Calculated properties

orthorhombic Ga3PSb2 (Imm2), (1 0 0) facet, film thickness 6.2 Å
functional: LDA
remark: doubtful: it includes the strain energy of another functional's geometry
surface energy: 0.75 J/m2

cubic Al4As3P (P-43m)
functional: PET-OMAD-S+D3(BJ) (machine-learned potential)
bulk modulus: 77 GPa